First-principles data

Task: estimate the r²SCAN+rVV10 result for the band of the bend of CH bonded to three Si (2 modes per cell) at the reacting site before the step Cl* + H* → HCl(g) (at neighbouring atoms of two dimers in one row (Si-Cl and C-H)) on otherwise clean Si(001)-2×1 (2.4 nm² cell).
Answer: harmonic wavenumber of the band's lowest mode 919 cm-1 and harmonic wavenumber of the band's highest mode 935 cm-1

Task: estimate the PBEsol on rescaled r²SCAN geometries result for a free-standing 0.65 nm thick (0001) film of Os (space group P63/mmc) (3 atomic layers, with 7.7 Cl atoms/nm² adsorbed in an ordered layer on the top face, 300 K, current along [11-20]) (remark: not checked against measurements; the adsorbed atoms are so close that they probably repel and overlap).
Answer: ballistic conductance per width (Fermi level shifted by -0.2 eV) 9.54 G₀/nm, ballistic conductance per width (Fermi level shifted by -0.1 eV) 9.32 G₀/nm, ballistic conductance per width (Fermi level shifted by +0.1 eV) 9.38 G₀/nm and ballistic conductance per width (Fermi level shifted by +0.2 eV) 9.60 G₀/nm

Q: What does LAK ΔSCF on r²SCAN geometries give for an O atom (of a hydroxyl; neighbours Zn at 1.93 Å (which has 5 O), In at 2.10 Å (6 O); H at 0.973 Å; 0.97 Å from the defect) at interstitial H (charge +1; as a hydroxyl; nearest metals Zn at 2.6 Å, Ga at 2.8 Å, In at 2.8 Å, In at 2.8 Å and Ga at 2.9 Å) in amorphous In-Ga-Zn oxide (In:Ga:Zn = 2:1:3) (remark: a learned potential made the glass; includes a lasting rearrangement of the glass; without the cell's charged background, about 0.2 eV higher per unit of positive charge)?
A: The core-level O 1s binding-energy shift (relative to its element's mean in the defect-free film) is 0.66 eV.

Task: estimate the PBE0-D4//rev-vdW-DF2 result for solid Ru(C11H19Si)2 (C11H19Si has SMILES CC1(C)C=C[C-]([Si](C)(C)C)C=C1) (molecular crystal, space group P21/c, 8 formula units per primitive cell, hypothetical packing copied from the Fe analogue) (remark: the same calculation in rev-vdW-DF2 missed its lab check on differences between like compounds).
Answer: static sublimation energy (no vibrations) 100.4 kJ/mol, sublimation enthalpy at 298 K (estimated as the static energy minus 2RT) 95.4 kJ/mol and D4 dispersion part of the static sublimation energy 129.7 kJ/mol

Q: What does HSE06 give for an As vacancy near the interface of Al2O3 on Ga-terminated GaAs(001) (7.6 Å into the GaAs from interface 1, the upper cation-terminated (001) face of GaAs against Al2O3, at a site bonded to 4 Ga) (remark: one site in one model; this method missed its lab check; includes rebonding)?
A: The mass-weighted displacement ΔQ between the charge states (+1/-1) is 15.8 amu^½ Å.

Q: What does RPBE//r²SCAN+rVV10 give for the reaction Cl(g) → Cl(surface) on GaN(10-10) + 8.1 Cl/nm² (adsorbed on the bare surface) (0.99 nm² supercell) (remark: not checked against measurements; a rebuilt layer, which a real surface needn't reach)?
A: The mean reaction energy (from zero up to this coverage) is -2.49 eV.

Task: estimate the rev-vdW-DF2 result for an ordered monolayer of the thiol C8H18S (R-SH → RS* + H*, R = octyl, H* on a surface anion) on clean β-Ga2O3 (010) surface (coverage 2.91 molecules nm⁻², 2 per surface cell).
Answer: number of gauche bonds in the tails 0 per cell, mean number of bonds to the surface 1.5 per molecule and mean bond length from the molecule's S to the surface's Ga 2.33 Å

Q: What does r²SCAN ΔSCF give for a Ga atom (with a share of the trapped electrons; neighbours O at 1.83, 2.02 and 2.05 Å; nearest metal Zn at 2.37 Å; 1.56 Å from the defect) at an O vacancy holding one H (charge -1; as H on metal; the missing O was bonded to 2 Ga and 1 Zn; nearest metals Ga at 1.6 Å, Zn at 1.7 Å, Ga at 1.9 Å, Ga at 2.9 Å and Zn at 3.4 Å) in amorphous In-Ga-Zn oxide (In:Ga:Zn = 1:3:2) (remark: not checked against measurements; a learned potential made the glass; it may ionize in a larger cell; metals trap two of the electrons, and in HSE06 such forms are almost never as stable as charge +1; without the cell's charged background, about 0.2 eV higher per unit of positive charge)?
A: The core-level Ga 2p binding-energy shift (relative to its element's mean in the defect-free film) is -0.90 eV.

Q: What does HSE06 give for a vacancy of S in zinc-blende ZnS (space group F-43m) (net spin 0 μB at charge +2 and 1 μB at charge +1) (remark: one charge is never the lowest (negative U); such energies were too low in their lab check)?
A: The vertical emission energy if radiative (electron capture at charge +2) is 0.40 eV, the vertical photoionization energy (electron release from charge +1) is 2.44 eV, the vertical emission energy if radiative (hole capture at charge +1) is 0.93 eV and the vertical photoionization energy (hole release from charge +2) is 2.98 eV.

Q: What does HSE06 ΔSCF on r²SCAN geometries give for the As_Ge–Sn_Ge complex in diamond-cubic Ge (at the measured lattice, charge +1, atom: Ge with 3 Ge at 2.45 to 2.46 Å and 1 As at 2.48 Å, 2.5 Å from the defect) (remark: such values missed their lab check; one k-point can split like atoms by about 0.3 eV)?
A: The core-level Ge 2p binding-energy shift (relative to the perfect crystal) is 0.56 eV.

Q: What does r²SCAN on HSE06 geometries give for Sn on Si's site next to Zr on Si's site in α-quartz SiO2 (space group P3221) (charge +1, spin 1/2, about C1 symmetry, nucleus: O with 1 Si at 1.62 Å and 1 Zr at 1.93 Å, 2.57 Å from the atom with the most spin) (remark: in a test radical the isotropic part was over 25% off the all-electron value)?
A: The isotropic ¹⁷O hyperfine coupling a is -16.8 MHz and the axial ¹⁷O hyperfine coupling b (A∥ = a + 2b) is -9.59 MHz.

Task: estimate the r²SCAN with a full core hole result for an O atom (of a hydroxyl; neighbours In at 2.15 Å (which has 6 O), In at 2.24 Å (6 O), In at 2.39 Å (5 O); H at 0.981 Å; 0.98 Å from the defect) at interstitial H (charge +1; as a hydroxyl; nearest metals Ga at 2.6 Å, In at 2.6 Å, Ga at 2.7 Å, In at 2.8 Å and In at 3.0 Å) in a-In–Ga–Zn–O with cation ratio In:Ga:Zn = 2:3:1 (broadening width 1 eV, energies corrected to reproduce the experimental peak in ZnO) (remark: not checked against measurements; a learned potential made the glass).
Answer: peak cross-section of the O K-edge absorption (1st of 2 peaks) 1.27 Mb and peak cross-section of the O K-edge absorption (2nd of 2 peaks) 0.40 Mb

Task: estimate the rev-vdW-DF2 result for Ir(acac)(CO)2 adsorbed on Ir(211) precovered with 2.2 B per nm² (1.82 nm² cell, acac: acetylacetonate).
Answer: longest Ir-C bond length within the adsorbate 2.12 Å

Q: What does HSE06 give for Sn_Hf in tetragonal HfSiO4 (space group I4_1/amd) (total magnetic moment 1 μB for q = -1 and 0 μB for q = -2) (remark: one charge is never the lowest (negative U); such energies were too low in their lab check)?
A: The vertical emission energy if radiative (electron capture at charge -1) is 0.89 eV, the vertical photoionization energy (electron release from charge -2) is 3.47 eV, the vertical emission energy if radiative (hole capture at charge -2) is 3.77 eV and the vertical photoionization energy (hole release from charge -1) is 6.35 eV.

Q: What does HSE06 on r²SCAN geometries give for an O atom (bonded to 2 Ga and 1 Zn; 3.40 Å from the defect) at an O vacancy (charge +2; the missing O was bonded to 2 In and 1 Ga; nearest metals Ga at 2.4 Å, In at 2.4 Å, In at 2.4 Å, Zn at 3.0 Å and In at 3.6 Å) in a-In–Ga–Zn–O with cation ratio In:Ga:Zn = 1:2:1 (remark: such values missed their lab check; a learned potential made the glass)?
A: The quadrupole coupling C_Q of ¹⁷O is 4.68 MHz.

Q: What does PBEsol give for Hf randomly substituted for Al in cubic RuAl (space group Pm-3m) (c = 11.8/100 per lattice site, or 24% relative to Al sites only)?
A: The shortest distance from Hf to the nearest Hf is 3.06 Å, the shortest distance from Hf to the nearest Al is 2.92 Å, the shortest distance from Hf to the nearest Ru is 2.58 Å, the shortest distance from Al to the nearest Al is 2.92 Å, the shortest distance from Al to the nearest Ru is 2.54 Å and the shortest distance from Ru to the nearest Ru is 2.83 Å.

Q: What does r²SCAN give for an O atom (neighbours Ga at 1.81 Å (which has 4 O), In at 2.07 Å (5 O), In at 2.14 Å (4 O); 4.47 Å from the defect) at an O vacancy holding one H (charge 0; as H on metal; the missing O was bonded to 2 In and 1 Zn; nearest metals In at 2.0 Å, Zn at 2.1 Å, In at 2.6 Å, Ga at 3.2 Å and Ga at 3.3 Å) in amorphous InGaZnO4 generated with a cooling rate of 270 K/ps (remark: a learned potential made the glass; it may ionize in a larger cell; this form is never the stable one in HSE06)?
A: The net s spin on the atom (in its PAW sphere) is 0.007 electrons and the net p spin on the atom (in its PAW sphere) is 0.032 electrons.

Task: estimate the PBEsol on HSE06 geometries result for interstitial H (charge +1; 0.9 Å into the Si from the Si/SiO2 interface at the channel's upper face; nearest its centre are H at 0.0 Å, Si at 1.6 Å and Si at 1.6 Å) in a stack of film of HfO2 on SiO2-covered Si(001) (remark: atoms' shifts narrowly missed their lab check; one small model of the interface).
Answer: initial-state Si 2p binding-energy shift caused by the defect (one atom 4.0 Å from the defect's centre, the higher in value of 2 sorts there) 0.34 eV and initial-state Si 2p binding-energy shift caused by the defect (one atom 4.1 Å from the defect's centre) 0.29 eV

Q: What does PBEsol give for the band of the bend of OH bonded to three Al (mixed with the Al-O stretch of O bonded to three Al and Hf; the 4th highest in wavenumber of 4 such; one mode per cell) at the reacting site after the step O-H* + HfCl4 → O-HfCl3* + HCl on surface-hydroxylated α-Al2O3(1-102) with both non-bridging (4.1 nm⁻²) and bridging (4.1 nm⁻²) OH (1.2 nm² surface cell) (remark: not checked against measurements; the product may have lower forms; less sure, as it couples to atoms that were held; rough, from few k-points)?
A: The infrared intensity (per cell, summed over both in-plane directions) is 200 km/mol.

Q: What does optB88-vdW//rev-vdW-DF2 give for c-[C(CHCH)CH(O)CHCHCH]* + O* → c-[C(CHC)CH(O)CHCHCH]* + OH* on Rh(100) (remark: not checked against measurements)?
A: The reaction energy (each species adsorbed separately) is 0.00 eV.

Task: estimate the optB88-vdW//rev-vdW-DF2 result for N(CH3)2-precovered (3.9 nm⁻²), Si-terminated NbSi2(10-12) with adsorbed CH3 (supercell area of 1.53 nm²) (remark: the same calculation in rev-vdW-DF2 missed its lab check on clean surfaces).
Answer: adsorption energy (negative if bound) -2.14 eV and change in adsorption energy from the clean surface (positive if weaker) 0.34 eV

Task: estimate the rev-vdW-DF2 result for *HCHO → *HCO + *H on PF3*-precovered Ru(0001), 2.9 PF3* nm⁻² (supercell area of 1.02 nm²) (remark: this method missed its lab check on clean surfaces' barriers).
Answer: activation barrier from the adsorbed reactant 0.18 eV, reverse activation barrier from the separately adsorbed products 0.54 eV and energy of the transition state less that on the clean surface, both relative to the gas 0.02 eV

Q: What does DD-r²SCAN give for the Ga_Zn–Va_Zn complex in wurtzite ZnO (ground-state configuration in each charge state) (remark: not checked against measurements)?
A: The lowest principal value of the elastic dipole (positive if it expands the crystal) (charge +1, Fermi level at the valence band top) is 4.1 eV, the middle principal value of the elastic dipole (positive if it expands the crystal) (charge +1, Fermi level at the valence band top) is 5.0 eV and the highest principal value of the elastic dipole (positive if it expands the crystal) (charge +1, Fermi level at the valence band top) is 5.2 eV.

Task: estimate the r²SCAN+rVV10 result for initially bare bixbyite Y2O3(111) after replacing 0.5 O per nm² with S (1.94 nm² supercell).
Answer: mean Bader charge before the modification (surface Y bonded to 1 S of the added atoms) 2.20 e, mean Bader charge after the modification (surface Y bonded to 1 S of the added atoms) 2.16 e, mean length of the intact back bonds to O before the modification (surface Y bonded to 1 S of the added atoms) 2.297 Å and mean length of the intact back bonds to O after the modification (surface Y bonded to 1 S of the added atoms) 2.281 Å